We ran DFT (LDA) on the potassium rubidium silver oxide KRbAg2O4 [#38] and found that its shear modulus (Hill average) is 15.57 GPa, its Young's modulus (Hill average) is 41.29 GPa, its highest zone-centre vibration of the computed cell is 607.4 cm⁻¹, its Poisson's ratio (Hill average) is 0.326, its longitudinal speed of sound in a polycrystal is 3.624 km/s and its transverse speed of sound in a polycrystal is 1.842 km/s.

We ran GFN1-xTB (tight binding) on SnGeSi6 [Pmm2] (at 3 GPa) (remark: without LO-TO splitting) and found that its highest zone-center phonon is 492 cm-1.

When the lithium sulfide LiS8 [#5] is calculated with SCAN+rVV10, the formation energy is -0.21 eV/atom.

When the lithium tantalum oxide Li7TaO6 [#146] (-2.25% biaxial strain in the (11-20) plane, other dimensions held) is calculated with r2SCAN+SOC, the energy relative to the unstrained cell is 7.617 meV/atom and the mean in-plane stress, positive in tension is -6.230 GPa.